Simulation summary

We ran PET-OMat-S (machine-learned potential) on Sn-site Sb (next to 1 Ge and 3 Si) in Sn₂Ge₅Si (P3m1) (site fraction 1/8) and found that its substitution energy E_sub is 0.29 eV.
When Sn substituting for In in Pt5InAs (P4/mmm) (1 in 4) is calculated with PET-OMat-S (machine-learned potential), the substitution energy E_sub is 0.14 eV.
We ran PET-OMat-S+D3(BJ) (machine-learned potential) on Se-site P (next to 2 Hf and 1 Pt) in PtHfS₂Se₂ (Pm) (site fraction 1/8) and found that its substitution energy E_sub is 1.57 eV.
We ran revPBE on Se-site P in MoSSe (P6̄m2) ((0001)-oriented, in-plane biaxial strain of +2%, 1 of 8 sites doped) (remark: doubtful: it includes the strain energy of another functional's geometry) and found that its substitution energy E_sub is 1.24 eV.
When N-site F (site 2 of 2) in NbTaN (P31m) (site fraction 1/9) is calculated with TPSS (remark: doubtful: it includes the strain energy of another functional's geometry), the substitution energy E_sub is 2.75 eV.
When B substituting for C (next to 3 Si and 1 Sn) in GeSi2C2Sn (P3m1) (1 in 8) is calculated with LDA (remark: doubtful: it includes the strain energy of another functional's geometry), the substitution energy E_sub is -1.44 eV.
We ran MACE-MPA-0 (machine-learned potential) on Pb-site In (site 1 of 2) in SnPb₄Se₅ (C2/m) (site fraction 1/12) and found that its substitution energy E_sub is 0.35 eV.
When Co-site Ni in In₉Co₂K (P6/mmm) (site fraction 1/4) is calculated with PET-OMat-S (machine-learned potential), the substitution energy E_sub is -0.38 eV.
We ran RPBE+D3 on As-site Se (next to 3 Al and 1 Ga) in Al₂Ga₃P₃As₂ (Cm) (site fraction 1/6) (remark: doubtful: it includes the strain energy of another functional's geometry) and found that its substitution energy E_sub is 0.49 eV.
We ran GGA-PBE on Si-site Ge (site 4 of 8) in MoWSi₄ (P2) (site fraction 1/24) and found that its substitution energy E_sub is 0.72 eV.
We ran GGA-PBEsol on W-site Mo (next to 1 Ge and 9 Si) in W₃GeSi₅ (Fmm2) (site fraction 1/9) and found that its substitution energy E_sub is -0.50 eV.
We ran GGA-PBE on Al-site Si (site 2 of 2) in AlGaO₃ (R3) (site fraction 1/8) (remark: doubtful: it includes the strain energy of another functional's geometry) and found that its substitution energy E_sub is 3.02 eV.
We ran MACE-MPA-0+D3(BJ) (machine-learned potential) on Sb-site Ge in Al₃As₂Sb (P3m1) (site fraction 1/4) and found that its substitution energy E_sub is 0.52 eV.
When P-site Sn in cristobalite-type boron orthophosphate (site fraction 1/5) is calculated with r²SCAN (remark: doubtful), the substitution energy E_sub is 6.61 eV.
When Si-site Bi in rutile-type silicon(IV) oxide (site fraction 1/8) is calculated with GGA-PBE, the substitution energy E_sub is 9.11 eV.
When Ga-site Cd (next to 2 As and 2 Sb) in AlGaAsSb (Cm) (site fraction 1/8) is calculated with PET-OMAD-S (machine-learned potential), the substitution energy E_sub is 0.61 eV.